Calculated properties

Q: What does r²SCAN give for F6 Ga1 Nb1 in #149?
A: The F 2p orbital occupancy per atom is 5.5 and the F 2p-band center vs. VBM (occupied states) is -3.77 eV.

Q: What does r²SCAN+U give for UOCl2 in Pbam?
A: The valence band edge splitting ΔE_v between spin channels is 1.32 eV and the absolute difference between majority- and minority-spin CBM energies is 1.03 eV.

Q: What does r²SCAN give for Al2 H6 K2 O7 in #41?
A: The incompressibility is 34 GPa.

Q: What does HSE06 give for Rb2SnI2Br2 in I4/mmm?
A: The calculated bandgap energy is 1.44 eV.

Q: What does r²SCAN give for Ba3 Rh4 Zn4 in #217?
A: The negative of the ratio of the real to the imaginary part of the permittivity at 633 nm is 0.20, the solar absorptivity of the opaque material is 41 %, the T_lum (film thickness 10 nm) is 25 % and the average interband ε₂ between 800 and 2500 nm is 37.

Q: What does r²SCAN give for Fe6 In6 Y1 in #71?
A: The yttrium site moment is -0.16 Bohr magnetons.

Q: What does HSE06 give for CsFe2SnCl8 in C2/m?
A: The size of the largest magnetic moment inside any iron atomic sphere is 3.95 Bohr magnetons and the size of the largest magnetic moment inside any chlorine atomic sphere is 0.18 Bohr magnetons.

Q: What does GW (G0W0@r²SCAN) give for Li6VCl8 in Fm-3m?
A: The calculated bandgap energy is 5.07 eV.

Q: What does r²SCAN + spin-orbit coupling give for As1 Cr1 Fe1 in #189?
A: The anisotropy constant K is -1.78 MJ/m³, the magnetic anisotropy energy (MAE) is -0.24 meV per magnetic atom and the spin magnetization is 0.31 T.

Task: estimate the r²SCAN result for Ba3 O6 Te1 in #148.
Answer: Bader partial charge averaged over Ba sites 1.58 e, Bader partial charge averaged over Te sites 3.36 e and Bader partial charge averaged over O sites -1.35 e

Q: What does r²SCAN give for Au1 Ga1 Sc1 in #189?
A: The plasma frequency is 3.20 eV, the RMS Fermi velocity is 5.72 ×10⁵ m/s, the ρ_0λ product is 28.6 ×10⁻¹⁶ Ω m², the lowest plasma frequency ω_p is 0.76 eV, the largest principal value of ω_p is 5.44 eV and the electrical resistivity times electron mean free path (ρ·λ) for transport along the best axis is 10.1 ×10⁻¹⁶ Ω m².

Task: estimate the r²SCAN result for Cu3 La4 Zn1 in #25.
Answer: Cu–Cu nearest-neighbor distance 2.48 Å, nearest-neighbour Cu–Zn distance 2.50 Å and nearest-neighbour La–Cu distance 2.85 Å